First-principles data

1. Mg2SiO4 (Fddd), (0 0 1) slab, 8.1 Å film: rigid-ion Morse (force field) surface formation energy 1.4 J/m^2
2. Y2ZnAl (Fm-3m), (110) surface, 5.0 Å film: DFT (PBEsol) surface formation energy 1.2 J/m^2
3. Y2PTe (P63/mmc), (11-20) slab, 10.1 Å film: DFT-LDA (remark: doubtful: it includes the strain energy of another functional's geometry) surface formation energy 1.3 J/m^2
4. Sr3AsSb (Pmmn), (1 0 0) slab, 9.5 Å film: PET-OMAD-S+D3(BJ) (machine-learned potential) surface formation energy 1.0 J/m^2
5. Y2SiS (I41/amd), (100) surface, 11.2 Å film: SevenNet-0 (machine-learned potential) surface formation energy 0.7 J/m^2
6. Zr2YN3 (I4/mmm), (0 0 1) slab, 13.9 Å film: HSE06 hybrid DFT (remark: doubtful: it includes the strain energy of another functional's geometry) surface formation energy 1.7 J/m^2
7. Au3Ag (P63/mmc), (0001) surface, 4.8 Å film: r2SCAN+rVV10 (remark: doubtful: it includes the strain energy of another functional's geometry) surface formation energy 1.1 J/m^2
8. Rb2AgBiCl6 (I4/m), (100) surface, 14.6 Å film: HSE06 hybrid DFT surface formation energy 0.2 J/m^2
9. GaIn2P2Sb (I-4m2), (1 0 0) slab, 4.2 Å film: r2SCAN meta-GGA surface formation energy 0.5 J/m^2
10. Sn2ZnBeAs4 (I-42m), (1 0 0) slab, 8.7 Å film: DFT-LDA (remark: doubtful: it includes the strain energy of another functional's geometry) surface formation energy 1.1 J/m^2
11. Pt2AgCu4 (R3m), (11-20) surface, 4.0 Å film: EAM (force field) surface formation energy 2.1 J/m^2
12. Ru3Nb5 (P4/mmm), (1 1 0) slab, 6.7 Å film: r2SCAN+SOC (remark: doubtful: it includes the strain energy of another functional's geometry) surface formation energy 2.3 J/m^2
13. AgBSe2 (I-42d), (1 1 0) slab, 10.0 Å film: PET-MAD-S 1.6+D3(BJ) (machine-learned potential) surface formation energy 0.4 J/m^2
14. La5SiTe4 (I4/m), (1 1 0) slab, 14.2 Å film: DFT-LDA (remark: doubtful: it includes the strain energy of another functional's geometry) surface formation energy 0.7 J/m^2
15. Pb2Cd2S3Te (Cm), (010) surface, 10.2 Å film: PET-MAD-S 1.6 (machine-learned potential) (remark: doubtful: the cells may differ in a second way, such as a distortion that only some of them made, so their differences needn't come from the stated change) surface formation energy 0.3 J/m^2
16. Mg2BaAs2 (I4/mmm), (1 0 0) slab, 12.9 Å film: r2SCAN meta-GGA surface formation energy 0.9 J/m^2
17. BaLi4As2 (R-3m), (10-11) slab, 11.4 Å film: HISS (remark: doubtful: it includes the strain energy of another functional's geometry) surface formation energy 0.5 J/m^2
18. Ga3FeNb2 (P63/mmc), (10-10) slab, 13.1 Å film: HSE06 hybrid DFT (remark: doubtful: it includes the strain energy of another functional's geometry) surface formation energy 1.7 J/m^2
19. VO (P4/nmm), (1 0 0) slab, 12.6 Å film: WC (remark: doubtful: it includes the strain energy of another functional's geometry) surface formation energy 1.1 J/m^2
20. CuAu4Pd3 (C2/m), (0 1 0) slab, 10.0 Å film: EAM (force field) surface formation energy 1.3 J/m^2
21. MgCuS2 (P3m1), (11-20) surface, 5.7 Å film: r2SCAN meta-GGA surface formation energy 0.6 J/m^2
22. CoIr (I41/amd), (0 0 1) slab, 9.3 Å film: HSE06 hybrid DFT (remark: doubtful: it includes the strain energy of another functional's geometry) surface formation energy 2.4 J/m^2
23. Cu2NiCo4 (R3m), (11-20) slab, 3.7 Å film: WC (remark: doubtful: it includes the strain energy of another functional's geometry) surface formation energy 2.9 J/m^2
24. Hf6GaBi2 (P-62m), (10-10) surface, 13.1 Å film: DFT-LDA (remark: doubtful: it includes the strain energy of another functional's geometry) surface formation energy 1.6 J/m^2